Simulation summary

We ran rev-vdW-DF2 on the elementary step *CHNH → *HCN + *H on tetragonal-phase MoSi₂(110) with mixed Mo/Si termination (remark: this method missed its lab check) and found that its transition-state energy relative to the adsorbed reactant is 1.35 eV. We ran scalar-relativistic PBE0 on a single gas-phase pair of neutral Ar and Sr atoms (lowest electronic state found, relative to the separate atoms) (remark: not checked against measurements) and found that its interaction potential at an internuclear distance of 0.6 Å is 740.9 eV, its interaction potential at an internuclear distance of 0.7 Å is 467.6 eV, its interaction potential at an internuclear distance of 0.8 Å is 309.7 eV, its interaction potential at an internuclear distance of 0.9 Å is 208.2 eV, its interaction potential at an internuclear distance of 1 Å is 140.5 eV and its interaction potential at an internuclear distance of 1.1 Å is 96.77 eV. We ran PBE0-D3(BJ)//ωB97X-D3(BJ) on the loss of OH from C₂F₅CH₂OH to give CF₃CF₂CH₂ in the gas phase (parent molecule: 2,2,3,3,3-pentafluoro-1-propanol) (remark: not checked against measurements) and found that its energy required to break the bond at T = 0 K is 3.86 eV. When BHF2 adsorbed on Mo(111) is calculated with r²SCAN+rVV10//rev-vdW-DF2 (remark: the same calculation in rev-vdW-DF2 missed its lab check), the adsorption energy (negative values indicate binding) is -1.45 eV and the formation energy w.r.t. HF(g) + BH₃(g) + H₂(g) is -4.46 eV. We ran transition-state theory on r²SCAN-D4//ωB97M-V on the gas-phase reaction Ni(dmap)2 + NH3 → Ni(NH2)(dmap) + Hdmap (dmap: 1-dimethylamino-2-propoxo) (remark: not checked against measurements; the saddle lies below the separated products; a ground state's spin is unsure; the products need a change of spin; the barrier from the reactants' complex may be much higher) and found that its log10 of the pseudo-first-order rate constant in s⁻¹ at 100 Pa of co-reactant and 200 °C is -5.4, its log10 of the pseudo-first-order rate constant in s⁻¹ at 100 Pa of co-reactant and 300 °C is -4.0 and its log10 of the pseudo-first-order rate constant in s⁻¹ at 100 Pa of co-reactant and 400 °C is -3.0. We ran RPBE//r²SCAN+rVV10 on the reaction Li(CO)* + F* → Li vacancy + LiF(CO)(g) at a top Li atom (originally bonded to 5 F) on LiF(100) (1.18 nm² cell) (remark: not checked against measurements) and found that its E_des of the etch product is 2.88 eV. We ran scalar-relativistic LDA on an isolated pair of neutral F and Te atoms (lowest electronic state found, relative to the separate atoms) (remark: not checked against measurements) and found that its interaction potential at an internuclear distance of 1.8 Å is -4.742 eV. We ran scalar-relativistic CCSD(T) on a single gas-phase pair of neutral Ge and Ag atoms (lowest electronic state found, head-on collision, by centre-of-mass energy) (remark: not checked against measurements) and found that its classical turning point at 1 eV is 1.871 Å, its classical turning point at 3 eV is 1.766 Å, its classical turning point at 10 eV is 1.579 Å, its classical turning point at 30 eV is 1.362 Å, its classical turning point at 100 eV is 1.110 Å and its classical turning point at 300 eV is 0.878 Å.